{"formula": "Cu3Ge (copper germanide)", "sg": "P63/mmc, no. 194", "xc": "PBEsol", "V/N [Å3/atom]": 12}
{"formula": "S12Ta7(001) surface", "sg": "C2/m, no. 12", "xc": "r2SCAN+rVV10", "workfunction [eV]": 6.0}
{"formula": "Bi3O2S3", "sg": "I4/mmm, no. 139", "case": "interstitial hydrogen atom (H(i))", "xc": "a hydrogen-like model (on r2SCAN+rVV10's band mass)", "remark": "a hydrogen-like estimate", "distance of the deepest charge transition level from the closer band edge [eV]": 0.00, "donor ionization energy ΔED from the conduction band edge [eV]": 0.00}
{"formula": "CON2S2", "sg": "P212121", "xc": "r2SCAN+rVV10", "magnetic moment per atom [μB/atom]": 0.0}
{"formula": "spinel zinc gallate", "xc": "HSE06", "theoretical electronic band gap [eV]": 4.4}
{"formula": "YAl3O6", "sg": "C2/c", "xc": "r2SCAN", "B0 [GPa]": 171}
{"formula": "Co2PS3", "sg": "P21, no. 4", "xc": "r2SCAN", "formation energy [eV atom⁻¹]": -0.5}
{"formula": "Lu2SSe2(11-20) surface", "sg": "R-3m, no. 166", "xc": "r2SCAN+rVV10", "IE (semilocal DFT) [eV]": 5.70, "electron affinity at the semilocal level [eV]": 3.93}
{"formula": "Sc5Se4", "sg": "I4/m", "case": "(100) surface", "xc": "r2SCAN", "workfunction [eV]": 3.0}
{"formula": "In4Lu5", "sg": "P63/mcm, no. 193", "xc": "r2SCAN+rVV10", "B0 [GPa]": 67}
{"formula": "cassiterite (tin dioxide)", "case": "(110) face", "xc": "r2SCAN+rVV10", "IE (semilocal DFT) [eV]": 8.23, "electron affinity at the semilocal level [eV]": 6.76, "experiment": "SnO2 (P42/mnm): ionisation energy 7.9 eV, electron affinity 4.8 eV"}
{"formula": "ThSiTe", "sg": "I4/mmm", "case": "(001) surface", "xc": "r2SCAN", "E_surf [J m⁻²]": 0.2}
{"formula": "BaMg11", "sg": "I41/amd", "case": "(310) surface", "xc": "r2SCAN", "E_surf [J m⁻²]": 0.8}
{"formula": "O13Ti8", "sg": "R-3, no. 148", "xc": "HSE06", "theoretical Eg (direct) [eV]": 0.63}
{"formula": "LaPd3In2", "sg": "P6/mmm", "case": "neutral Pd vacancy", "xc": "r2SCAN", "total magnetic moment difference (cell with one vacancy minus perfect cell) [μ_B]": 0.00}
{"formula": "CoF8Na6", "sg": "Fm-3m, no. 225", "xc": "HSE06", "theoretical Eg (direct) [eV]": 5.17, "calculated density [g/cm3]": 2.92, "decomposition energy (negative if stable) [meV atom⁻¹]": -1}